The (010) surface of ZrTiFe2H2 in Amm2 (6.0 Å film) was studied in GGA-PBE, where its distance between the film's outermost nuclei equals 4.911 Å and its shortest distance between two atoms equals 1.605 Å. Within GGA-PBE, the (1 1 0) facet of NaH (sodium hydride) in Fm-3m (6.8 Å thick layer) is found to have a distance between the film's outermost nuclei of 4.971 Å and a shortest distance between two atoms of 2.286 Å. The (1 1 0) facet of Li3Cl2I in I4/mmm (5.5 Å thick layer) was studied in r2SCAN meta-GGA, where its distance between the film's outermost nuclei equals 3.530 Å. The (1 0 0) facet of Mn2FeSn intermetallic in Ama2 (6.3 Å thick layer) was studied in GGA-PBEsol, where its distance between the film's outermost nuclei equals 4.889 Å. Within GGA-PBEsol, the (1 1 0) facet of fluorite-type lutetium dihydride in Fm-3m (3.5 Å thick layer) is found to have a distance between the film's outermost nuclei of 2.045 Å and a shortest distance between two atoms of 2.078 Å. Within GGA-PBE, the (1 1 0) facet of lithium copper hydride (LiCuH2) in I-42d (7.5 Å thick layer) is found to have a distance between the film's outermost nuclei of 6.494 Å and a shortest distance between two atoms of 1.598 Å. Within GGA-PBE, the (100) surface of alpha-MgH2 in P42/mnm (13.5 Å film) is found to have a distance between the film's outermost nuclei of 13.30 Å and a shortest distance between two atoms of 1.881 Å. Within DFT-LDA, the (11-20) facet of NaYF4 (sodium yttrium tetrafluoride) in R-3m (5.7 Å thick layer) (remark: doubtful) is found to have a distance between the film's outermost nuclei of 4.736 Å.